formula & space group & case & functional & remark & result \\
\hline
(0 0 1)-oriented triclinic CuTa$_{2}$O$_{6}$ surface & P-1 & 17.8 Å film & HSE06 & not the ground state & average nearest-neighbor distance ⟨d$_{NN}$⟩ 1.862 Å; distance between the top and bottom atomic planes of the slab 17.70 Å; minimum interatomic distance 1.775 Å \\
tetragonal Hf$_{2}$Nb$_{2}$CN$_{3}$ & P4/mmm & neutral hafnium antisite on the niobium site (Hf$_{\mathrm{Nb}}$), 32-atom cell, from the pure elements & HSE06 & doubtful: it includes the strain energy of another functional's geometry & defect formation enthalpy ΔH$_{f}$ -1.51 eV \\
tetragonal HfRhPtZn & I-4m2 & neutral platinum vacancy (V$_{\mathrm{Pt}}$), 32-atom cell, from the pure elements & MS-B86bl & doubtful: it includes the strain energy of another functional's geometry & defect formation enthalpy ΔH$_{f}$ 3.16 eV \\
CoNi2Al4 & C2/m & - & r2SCAN & - & unit-cell edge length a 6.928 Å; b 3.998 Å; lattice constant c 6.863 Å; D$_{calc}$ 5.273 g cm⁻³; average nearest-neighbor distance ⟨d$_{NN}$⟩ 2.423 Å; avg. distance from Co to its 14 NNs 2.603 Å \\
In2PbF4 & - & neutral Pb-on-In antisite in a sheet, 28-atom cell & r2SCAN & doubtful & electron work function 2.78 eV \\
trigonal Ta$_{2}$VO$_{6}$ & P-31m & neutral native vanadium interstitial, 27-atom cell, from the pure elements & BLYP & doubtful: it includes the strain energy of another functional's geometry & defect formation enthalpy ΔH$_{f}$ 0.85 eV \\
tetragonal Ca$_{4}$InSb & P4/mmm & - & PET-MAD-S 1.6 (machine-learned potential) & - & bulk modulus B$_{0}$ 32 GPa \\
L12 Ni$_{3}$Ge & - & antimony substitutional on nickel (Sb$_{\mathrm{Ni}}$), 1 in 24 & r2SCAN & - & unit-cell edge length a 3.575 Å; average bond length at the dopant site (12 nearest neighbors) 2.611 Å; change in cell volume per atom 3.619 % \\
(1 1 0)-oriented cubic BaMg$_{3}$ surface & Fm-3m & 11.0 Å film & HSE06 & - & electron work function 2.43 eV \\
cubic Ba$_{2}$ZrTiO$_{6}$ & Fm-3m & vanadium substitutional on titanium, 1 in 4 & r2SCAN & - & unit-cell edge length a 8.176 Å; average bond length at the dopant site (6 nearest neighbors) 1.965 Å; change in cell volume per atom -0.534 % \\
TaVN & P3m1 & (11-20) surface, 4.5 Å film & r2SCAN & - & average nearest-neighbor distance ⟨d$_{NN}$⟩ 1.974 Å; distance between the top and bottom atomic planes of the slab 3.011 Å; minimum interatomic distance 1.910 Å \\
YBr$_{3}$ & - & neutral yttrium vacancy (V$_{\mathrm{Y}}$) in a sheet, 32-atom cell, Br-rich & r²SCAN+rVV10 & doubtful: it includes the strain energy of another functional's geometry & defect formation enthalpy ΔH$_{f}$ 1.97 eV \\
HfZrPd12In2 & I4/mmm & - & HSE06 & - & electronic DOS in a window of about ±0.4 eV centered on the Fermi energy 0.197 states/eV per atom; enthalpy of mixing ΔH$_{mix}$ from the P4/mmm end members HfPd$_{6}$In and ZrPd$_{6}$In -0.084 meV atom⁻¹ \\
tetragonal V$_{3}$Mo$_{2}$Ru & P4/mmm & - & optB88-vdW & doubtful: it includes the strain energy of another functional's geometry & formation enthalpy -0.21 eV atom⁻¹ \\
YScIrZn & - & (110) film, about 10 Å thick, with Hf for the outermost Sc & PBEsol & - & electronic DOS in a window of about ±0.2 eV centered on the Fermi energy 0.716 states/eV per atom \\
orthorhombic V$_{2}$ReMoS$_{8}$ & Pmm2 & neutral hydrogen interstitial (H$_{\mathrm{i}}$), 24-atom cell & mBEEF & - & electronic DOS in a window of about ±0.4 eV centered on the Fermi energy 0.167 states/eV per atom \\